Simulation summary

1. WHf3O8 (space group C222): r2SCAN (remark: doubtful) average DOS within approximately ±0.4 eV of the Fermi level 0.507 states/eV per atom
2. C4Si3V (space group P3m1), B on the C site (site 4 of 4), on 1 of 16 sublattice sites: PBE average DOS within approximately ±0.4 eV of the Fermi level 0.277 states/eV per atom, spin polarisation in the vicinity of the Fermi level 17.68 %, total spin moment m_s of the cell 2.324 Bohr magnetons, largest atomic spin magnetic moment 0.461 Bohr magnetons
3. NbSSe, Bi on the Nb site in a sheet, 14.3% Bi doping: PBE average DOS within approximately ±0.4 eV of the Fermi level 0.472 states/eV per atom
4. fcc actinium: r2SCAN average DOS within approximately ±0.4 eV of the Fermi level 1.573 states/eV per atom
5. 2H-elemental silver, neutral single vacancy, calculated in a cell of 36 atoms: PBEsol (remark: doubtful: the k-mesh, or the interpolation on it, may be too coarse) average DOS within approximately ±0.4 eV of the Fermi level 0.300 states/eV per atom
6. CHf2N2Zr (space group P-3m1): PBEsol average DOS within approximately ±0.4 eV of the Fermi level 0.286 states/eV per atom
7. Ge2Ru2Th (space group I4/mmm): r²SCAN+rVV10 average DOS within approximately ±0.4 eV of the Fermi level 0.433 states/eV per atom
8. FeLaNi4 (space group P-6m2), Co on the Ni site (6-fold site), 8.33% Co doping: PBEsol average DOS within approximately ±0.4 eV of the Fermi level 1.110 states/eV per atom, spin polarisation in the vicinity of the Fermi level -52.75 %, total spin moment m_s of the cell 12.36 Bohr magnetons, largest atomic spin magnetic moment 2.522 Bohr magnetons
9. Ru2GeSi (space group P4/mmm), Al substituting for Ge, 1 in 8: r2SCAN average DOS within approximately ±0.4 eV of the Fermi level 0.162 states/eV per atom
10. rock-salt niobium(IV) carbide, Ta on the Nb site, on 1 of 16 sublattice sites: BLYP average DOS within approximately ±0.4 eV of the Fermi level 0.377 states/eV per atom
11. NiAsSe (space group P213): r2SCAN average DOS within approximately ±0.4 eV of the Fermi level 0.484 states/eV per atom
12. AlC2Nb4Ru (space group P-3m1): PBE average DOS within approximately ±0.4 eV of the Fermi level 0.505 states/eV per atom
13. CdMn2S4 (space group Fd-3m): PBE (remark: not the ground state) average DOS within approximately ±0.4 eV of the Fermi level 0.522 states/eV per atom, spin polarisation in the vicinity of the Fermi level 64.46 %, largest atomic spin magnetic moment 3.745 Bohr magnetons
14. ordered Ta0.5Nb0.5W (space group P2/m), Zr on the Ta site, 12.5% Zr doping: PBEsol average DOS within approximately ±0.4 eV of the Fermi level 0.696 states/eV per atom
15. AuPt7 (space group Fm-3m): LDA average DOS within approximately ±0.4 eV of the Fermi level 1.246 states/eV per atom, largest normal-mode wavenumber at the simulation cell's Brillouin-zone center 209.6 1/cm
16. Ni2Si (space group Fm-3m), neutral Si interstitial, 24-atom cell: r2SCAN average DOS within approximately ±0.4 eV of the Fermi level 0.566 states/eV per atom